Simulation summary

| Formula | Space group | System | Functional | Remark | Result |
|---|---|---|---|---|---|
| ScBiO4 | P2/c | - | Boltzmann equation in r2SCAN+rVV10 | - | off-diagonal share of the lattice thermal conductivity at 300 K from r2SCAN Boltzmann transport 2.48 %; max-to-min anisotropy ratio of the phonon thermal conductivity at 300 K from r²SCAN BTE calculations 1.23; lowest principal lattice thermal conductivity at 300 K from the phonon Boltzmann equation with r2SCAN force constants 10.23 W m-1 K-1; average relative linewidth ⟨Γ/ω⟩ at 300 K from the r2SCAN phonon Boltzmann equation 1.25 %; BTE-calculated mean phonon thermal conductivity κph at 300 K using the r²SCAN functional 11.55 W m-1 K-1 |
| Al5FeMn4 (103) surface | P4/mmm | - | r²SCAN | - | work function φ 4.3 eV |
| Sc6VO12 | R-3 | (21-31) surface | r²SCAN | - | ionization potential 6.5 eV |
| Cu2MgSiTe3S | Cm | - | r²SCAN | - | theoretical Kane energy at the minimum direct band gap 0.83 eV |
| GaKSb4 | Pnma | - | r2SCAN+rVV10 | - | ρ_calc 5.08 g/cc; energy relative to competing phases -27 meV atom⁻¹; cohesive energy 2.83 eV/atom |
| VGa2O4 | P4_122 | temperature: 300, grain: 50 | Boltzmann equation in PET-OMat, on a structure that the potential relaxed and DFT didn't | without scattering by spins | MLIP-BTE κl ∥ b at 300 K 17.57 W m-1 K-1; lattice thermal conductivity along the c axis at 300 K (BTE, MLIP) 18.52 W m-1 K-1; mean LTC in 50 nm grains at 300 K from Boltzmann transport calculations using a machine-learned force field 6.51 W m-1 K-1 |
| La3IrSn | Pnma | - | r²SCAN | - | formation energy per atom -0.9 eV/atom |
| Ga2SiO5 | I41/amd | temperature: 300, grain: 20 | Boltzmann equation in PET-MAD, on a structure that the potential relaxed and DFT didn't | - | mean LTC in 20 nm grains at 300 K from Boltzmann transport calculations using a machine-learned force field 5.46 W m-1 K-1 |